We ran r²SCAN on BaAg6Sn6 (Immm, orthorhombic) and found that its occupation n_5p per Ba atom is 5.9, its occupied Ba 5p band center relative to the Fermi level is -13.91 eV, its occupation n_4d per Ag atom is 9.8, its occupied Ag 4d band center relative to the Fermi level is -5.21 eV, its occupation n_5s per Sn atom is 1.7 and its occupied Sn 5s band center relative to the Fermi level is -7.12 eV.
We ran r2SCAN+rVV10 on Cs6AuH3F2 (C2/m, monoclinic) and found that its occupation n_5p per Cs atom is 6.0, its occupied Cs 5p band centre relative to the VBM is -8.28 eV, its occupation n_5d per Au atom is 9.9, its occupied Au 5d band centre relative to the VBM is -2.26 eV, its occupation n_1s per H atom is 1.6 and its occupied H 1s band centre relative to the VBM is -0.37 eV.
We ran r²SCAN on ScTi2Pt2In3 (Amm2, orthorhombic) and found that its occupation n_3d per Sc atom is 1.9, its occupied Sc 3d band center relative to the Fermi level is -2.57 eV, its occupation n_3d per Ti atom is 2.8, its occupied Ti 3d band center relative to the Fermi level is -2.16 eV, its occupation n_5d per Pt atom is 8.9 and its occupied Pt 5d band center relative to the Fermi level is -4.17 eV.
We ran r²SCAN on HfZrTiNi4As4 (Pm, monoclinic) and found that its occupation n_5d per Hf atom is 3.2, its occupied Hf 5d band center relative to the Fermi level is -3.33 eV, its occupation n_4d per Zr atom is 3.2, its occupied Zr 4d band center relative to the Fermi level is -3.08 eV, its occupation n_3d per Ti atom is 2.9 and its occupied Ti 3d band center relative to the Fermi level is -2.35 eV.
When La5Sn3As (P63/mcm, hexagonal) is calculated with r²SCAN, the occupation n_5p per Sn atom is 3.1, the occupied Sn 5p band center relative to the Fermi level is -1.31 eV, the occupation n_4s per As atom is 1.4, the occupied As 4s band center relative to the Fermi level is -10.14 eV, the occupation n_4p per As atom is 3.6 and the occupied As 4p band center relative to the Fermi level is -2.30 eV.
When UTa2OS6Cl6 (P-1) is calculated with r2SCAN+rVV10, the occupation n_2p per O atom is 4.7, the occupied O 2p band centre relative to the VBM is -5.25 eV, the occupation n_3p per S atom is 4.0, the occupied S 3p band centre relative to the VBM is -3.38 eV, the occupation n_3p per Cl atom is 5.3 and the occupied Cl 3p band centre relative to the VBM is -3.18 eV.
We ran r²SCAN on ScCo2Sn (Fm-3m) and found that its occupation n_3d per Sc atom is 2.1, its occupied Sc 3d band center relative to the Fermi level is -2.26 eV, its occupation n_3d per Co atom is 7.9, its occupied Co 3d band center relative to the Fermi level is -2.04 eV, its occupation n_5s per Sn atom is 1.3 and its occupied Sn 5s band center relative to the Fermi level is -8.65 eV.
We ran r²SCAN on Sc2TaRh5B2 (P4/mbm, tetragonal) and found that its occupation n_3d per Sc atom is 1.7, its occupied Sc 3d band center relative to the Fermi level is -3.08 eV, its occupation n_5d per Ta atom is 3.7, its occupied Ta 5d band center relative to the Fermi level is -3.65 eV, its occupation n_4d per Rh atom is 8.2 and its occupied Rh 4d band center relative to the Fermi level is -3.65 eV.
When Ti8CuC4 (C2/m, monoclinic) is calculated with r²SCAN, the occupation n_3d per Ti atom is 2.8, the occupied Ti 3d band center relative to the Fermi level is -2.05 eV, the occupation n_3d per Cu atom is 9.7, the occupied Cu 3d band center relative to the Fermi level is -2.65 eV, the occupation n_2p per C atom is 3.4 and the occupied C 2p band center relative to the Fermi level is -3.51 eV.
We ran r²SCAN on Pt9CuIn2 (P4/mmm) and found that its occupation n_5d per Pt atom is 9.0, its occupied Pt 5d band center relative to the Fermi level is -3.24 eV, its occupation n_3d per Cu atom is 9.7, its occupied Cu 3d band center relative to the Fermi level is -2.21 eV, its occupation n_5s per In atom is 1.1 and its occupied In 5s band center relative to the Fermi level is -6.72 eV.
When Co2NiGa (Cmcm, orthorhombic) is calculated with r²SCAN, the occupation n_4p per Ga atom is 2.7 and the occupied Ga 4p band center relative to the Fermi level is -4.17 eV.
We ran r2SCAN+rVV10 on C4H16Cl2N8NiS4 (I4) and found that its occupation n_1s per H atom is 0.5, its occupied H 1s band centre relative to the VBM is -8.76 eV, its occupation n_3p per S atom is 4.4, its occupied S 3p band centre relative to the VBM is -2.32 eV, its occupation n_3p per Cl atom is 5.6 and its occupied Cl 3p band centre relative to the VBM is -2.66 eV.
We ran r2SCAN+U on Sr2FeTaO6 (Fm-3m, cubic) and found that its occupation n_3d per Fe atom is 5.6, its occupied Fe 3d band centre relative to the VBM is -5.46 eV, its occupation n_5d per Ta atom is 2.4, its occupied Ta 5d band centre relative to the VBM is -3.77 eV, its occupation n_2p per O atom is 5.1 and its occupied O 2p band centre relative to the VBM is -2.26 eV.
We ran r2SCAN+rVV10 on C13H13N3OS (P21, monoclinic) and found that its occupation n_2p per C atom is 2.7, its occupied C 2p band centre relative to the VBM is -5.34 eV, its occupation n_1s per H atom is 0.6, its occupied H 1s band centre relative to the VBM is -6.53 eV, its occupation n_2p per O atom is 4.5 and its occupied O 2p band centre relative to the VBM is -5.40 eV.
We ran r²SCAN on V3PdC (C2/m) and found that its occupation n_3d per V atom is 3.8, its occupied V 3d band center relative to the Fermi level is -2.14 eV, its occupation n_4d per Pd atom is 9.2, its occupied Pd 4d band center relative to the Fermi level is -3.61 eV, its occupation n_2p per C atom is 3.3 and its occupied C 2p band center relative to the Fermi level is -4.58 eV.
We ran r2SCAN+U on Ca2NiSbO6 (P-1, triclinic) and found that its occupation n_3d per Ni atom is 8.0, its occupied Ni 3d band centre relative to the VBM is -3.43 eV, its occupation n_5s per Sb atom is 0.7, its occupied Sb 5s band centre relative to the VBM is -8.14 eV, its occupation n_5p per Sb atom is 1.1 and its occupied Sb 5p band centre relative to the VBM is -4.74 eV.
When GaSi3C3N (Pm, monoclinic) is calculated with r²SCAN, the occupation n_4s per Ga atom is 0.7, the occupied Ga 4s band centre relative to the VBM is -6.67 eV, the occupation n_4p per Ga atom is 1.1, the occupied Ga 4p band centre relative to the VBM is -3.74 eV, the occupation n_3p per Si atom is 1.6 and the occupied Si 3p band centre relative to the VBM is -4.89 eV.
We ran r²SCAN on Gd4NiO4Se4 (C2/m) and found that its occupation n_2p per O atom is 4.9, its occupied O 2p band centre relative to the VBM is -3.93 eV, its occupation n_4p per Se atom is 4.5 and its occupied Se 4p band centre relative to the VBM is -2.69 eV.
When ScAg4In (P6/mmm) is calculated with r²SCAN, the occupation n_3d per Sc atom is 1.8, the occupied Sc 3d band center relative to the Fermi level is -1.79 eV, the occupation n_4d per Ag atom is 9.8, the occupied Ag 4d band center relative to the Fermi level is -4.95 eV, the occupation n_5s per In atom is 1.4 and the occupied In 5s band center relative to the Fermi level is -5.62 eV.
We ran r²SCAN on CaLa2Mg9 (R-3m) and found that its occupation n_5d per La atom is 2.9, its occupied La 5d band center relative to the Fermi level is -1.10 eV, its occupation n_4f per La atom is 0.1 and its occupied La 4f band center relative to the Fermi level is -0.63 eV.
When Ta5GaSn2 (I4/mcm, tetragonal) is calculated with r²SCAN, the occupation n_5d per Ta atom is 4.1, the occupied Ta 5d band center relative to the Fermi level is -2.26 eV, the occupation n_4s per Ga atom is 1.0, the occupied Ga 4s band center relative to the Fermi level is -7.62 eV, the occupation n_4p per Ga atom is 2.5 and the occupied Ga 4p band center relative to the Fermi level is -3.66 eV.
When RbMnVCl6 (C2) is calculated with r2SCAN+U+rVV10, the occupation n_4p per Rb atom is 6.0, the occupied Rb 4p band centre relative to the VBM is -9.40 eV, the occupation n_3d per Mn atom is 5.2, the occupied Mn 3d band centre relative to the VBM is -2.75 eV, the occupation n_3d per V atom is 3.4 and the occupied V 3d band centre relative to the VBM is -1.96 eV.
When Y2MnNiAl4 (Amm2, orthorhombic) is calculated with r²SCAN, the occupation n_3p per Al atom is 2.3 and the occupied Al 3p band center relative to the Fermi level is -2.72 eV.
We ran r²SCAN on Sc2TiO5 (Pnma, orthorhombic) and found that its occupation n_3d per Sc atom is 1.1, its occupied Sc 3d band centre relative to the VBM is -2.41 eV, its occupation n_3d per Ti atom is 2.0, its occupied Ti 3d band centre relative to the VBM is -3.05 eV, its occupation n_2p per O atom is 4.9 and its occupied O 2p band centre relative to the VBM is -2.02 eV.
We ran r2SCAN+rVV10 on Eu2GeSe4 (P21/m) and found that its occupation n_4p per Se atom is 4.5 and its occupied Se 4p band centre relative to the VBM is -3.67 eV.
When trimolybdenum phosphide (I-42m, tetragonal) is calculated with r²SCAN, the occupation n_4d per Mo atom is 5.3, the occupied Mo 4d band center relative to the Fermi level is -2.96 eV, the occupation n_3p per P atom is 3.4 and the occupied P 3p band center relative to the Fermi level is -5.67 eV.
We ran r²SCAN on NiRhPt2 (Cmmm, orthorhombic) and found that its occupation n_3d per Ni atom is 8.7, its occupied Ni 3d band center relative to the Fermi level is -2.17 eV, its occupation n_4d per Rh atom is 8.2, its occupied Rh 4d band center relative to the Fermi level is -2.89 eV, its occupation n_5d per Pt atom is 8.9 and its occupied Pt 5d band center relative to the Fermi level is -3.72 eV.
When PbCdGe2Cl8 (P-1, triclinic) is calculated with r2SCAN+rVV10, the occupation n_6s per Pb atom is 2.0, the occupied Pb 6s band centre relative to the VBM is -6.31 eV, the occupation n_6p per Pb atom is 1.2, the occupation n_4d per Cd atom is 10, the occupied Cd 4d band centre relative to the VBM is -7.44 eV and the occupation n_4s per Ge atom is 1.9.
We ran r²SCAN on K2Al2O(PO4)2 (P-1) and found that its occupation n_2p per O atom is 5.1 and its occupied O 2p band centre relative to the VBM is -2.57 eV.
When V2FePd6 (Fmmm) is calculated with r²SCAN, the occupation n_3d per V atom is 3.7, the occupied V 3d band center relative to the Fermi level is -1.88 eV, the occupation n_3d per Fe atom is 6.5, the occupied Fe 3d band center relative to the Fermi level is -3.49 eV, the occupation n_4d per Pd atom is 9.3 and the occupied Pd 4d band center relative to the Fermi level is -3.17 eV.
We ran r²SCAN on K2ReN3 (Cmcm, orthorhombic) and found that its occupation n_3p per K atom is 6.0, its occupied K 3p band centre relative to the VBM is -13.24 eV, its occupation n_5d per Re atom is 4.3, its occupied Re 5d band centre relative to the VBM is -4.27 eV, its occupation n_2p per N atom is 4.1 and its occupied N 2p band centre relative to the VBM is -2.30 eV.
When Na2ZnTiO4 (I-4, tetragonal) is calculated with r²SCAN, the occupation n_3d per Zn atom is 10, the occupied Zn 3d band centre relative to the VBM is -3.95 eV, the occupation n_3d per Ti atom is 2.1, the occupied Ti 3d band centre relative to the VBM is -2.16 eV, the occupation n_2p per O atom is 5.1 and the occupied O 2p band centre relative to the VBM is -1.63 eV.